Computed values

We ran r2SCAN+rVV10 on the band of the rock of CH3 bonded to C (mixed with the rock of CH3 bonded to N; rock of CH2 bonded to C and N; the highest in wavenumber of 3 such; 2 modes per cell) at the reacting site after the step Hf(NEtMe)4 → Hf(NEtMe)3* + NEtMe* on adsorbate-free β-Si3N4(0001) surface (1.5 nm² cell) (remark: not checked against measurements; the product may have lower forms) and found that its per-cell infrared absorption intensity for light polarized normal to the surface is 6.3 km/mol.